Simulation summary

MACE-MPA-0+D3(BJ) (machine-learned potential) gives monoclinic BaPbHf2O6 [Cm, No. 8] a lowest optical phonon frequency at Γ (imaginary shown as negative) of -26.87 cm⁻¹.